- low-density a-InGaZnO4 model with ρ = 5.53 g·cm⁻³, O atom (bonded to 2 In, 1 Ga and 1 Zn at 1.81 to 2.42 Å), defect-free, quenched sample 5: r²SCAN (remark: such values missed their lab check; a learned potential made the glass) quadrupole coupling C_Q of ¹⁷O 2.34 MHz, field-gradient asymmetry η 0.57
- non-crystalline In–Ga–Zn oxide with [In]:[Ga]:[Zn] = 2:1:1, O atom (neighbours Ga at 1.84 Å (which has 3 O), Ga at 1.85 Å (4 O), In at 2.32 Å (5 O); 2.38 Å from the defect) at an O vacancy holding one H (charge -1; as H on metal; the missing O was bonded to 1 In, 1 Ga and 2 Zn; nearest metals In at 1.8 Å, Zn at 2.0 Å, Zn at 2.3 Å, Ga at 2.7 Å and Ga at 3.5 Å): LAK on r2SCAN geometries (remark: such values missed their lab check; a learned potential made the glass; it may ionize in a larger cell; metals trap two of the electrons, and in HSE06 such forms are almost never as stable as charge +1) quadrupole coupling C_Q of ¹⁷O 4.05 MHz, field-gradient asymmetry η 0.49
- non-crystalline In–Ga–Zn oxide with [In]:[Ga]:[Zn] = 4:2:3, O atom (bonded to 2 In, 1 Ga and 1 Zn; 2.47 Å from the defect) at an O vacancy (charge 0; the missing O was bonded to 2 In and 2 Zn; nearest metals In at 2.1 Å, Zn at 2.1 Å, Zn at 2.6 Å, In at 3.2 Å and In at 3.5 Å): LAK on r2SCAN geometries (remark: such values missed their lab check; a learned potential made the glass; it may ionize in a larger cell; includes a lasting rearrangement of the glass) quadrupole coupling C_Q of ¹⁷O 2.22 MHz
- amorphous In-Ga-Zn oxide (In:Ga:Zn = 10:1:1), O atom (bonded to 3 In; 1.75 Å from the defect) at an O vacancy (charge +2; the missing O was bonded to 3 In; nearest metals In at 1.7 Å, In at 2.3 Å, In at 2.4 Å, In at 3.1 Å and In at 3.3 Å): r²SCAN (remark: such values missed their lab check; a learned potential made the glass; includes a lasting rearrangement of the glass) quadrupole coupling C_Q of ¹⁷O 5.11 MHz, field-gradient asymmetry η 0.49
- non-crystalline In–Ga–Zn oxide with [In]:[Ga]:[Zn] = 2:3:1, O atom (bonded to 1 In and 2 Ga; 3.18 Å from the defect) at an O vacancy (charge +2; the missing O was bonded to 2 In, 1 Ga and 1 Zn; nearest metals Ga at 1.7 Å, Zn at 2.1 Å, In at 2.4 Å, In at 2.5 Å and In at 3.5 Å): r²SCAN (remark: such values missed their lab check; a learned potential made the glass; includes a lasting rearrangement of the glass) quadrupole coupling C_Q of ¹⁷O 4.22 MHz, field-gradient asymmetry η 0.71
- amorphous In-Ga-Zn oxide (In:Ga:Zn = 3:1:2), O atom (bonded to 2 In and 2 Zn; 2.46 Å from the defect) (the lower in coupling of 2 such) at interstitial H (charge -1; as H on metal; nearest metals In at 1.8 Å, Zn at 1.8 Å, In at 2.8 Å, Zn at 2.8 Å and Zn at 3.0 Å): HSE06 on r2SCAN geometries (remark: such values missed their lab check; a learned potential made the glass; usually not the lowest form at this charge; includes a lasting rearrangement of the glass) quadrupole coupling C_Q of ¹⁷O -1.90 MHz
- In-Zn-O in the amorphous phase (In:Zn at. ratio 5:1), O atom (bonded to 4 In; 3.06 Å from the defect) at interstitial H (charge -1; as a hydroxyl; nearest metals In at 2.7 Å, In at 2.8 Å, In at 2.8 Å, In at 2.8 Å and In at 2.9 Å): r²SCAN (remark: such values missed their lab check; a learned potential made the glass; metals trap two of the electrons, and in HSE06 such forms are almost never as stable as charge +1; includes a lasting rearrangement of the glass) quadrupole coupling C_Q of ¹⁷O -1.11 MHz, field-gradient asymmetry η 0.79
- non-crystalline In–Ga–Zn oxide with [In]:[Ga]:[Zn] = 5:1:3, O atom (bonded to 4 In; 2.36 Å from the defect) at an O vacancy (charge +2; the missing O was bonded to 4 In; nearest metals In at 2.1 Å, In at 2.4 Å, In at 2.5 Å, In at 2.6 Å and Zn at 3.7 Å): HSE06 on r2SCAN geometries (remark: such values missed their lab check; a learned potential made the glass) quadrupole coupling C_Q of ¹⁷O 2.54 MHz